DFT results

Electrons in pyrargyrite Ag3SbS3 in R3c was studied in r2SCAN+SOC (remark: The undoped crystal's own electrons and holes change the coefficient by 10 μV/K or more up to 10¹⁸ per cm³ at 900 K, and the second set's often at heavier doping and lower temperature too. Those values hang on the gap, and on giving electrons and holes the same relaxation time. r2SCAN usually makes a gap too narrow. HSE06 gives these bands a gap of 1.44 eV), where its Seebeck coefficient (1e+18 cm⁻³ doping, 600 K) equals -617 uV/K, its Seebeck coefficient (1e+19 cm⁻³ doping, 600 K) equals -420 uV/K, its Seebeck coefficient (1e+20 cm⁻³ doping, 600 K) equals -233 uV/K and its Seebeck coefficient (1e+21 cm⁻³ doping, 600 K) equals -83 uV/K.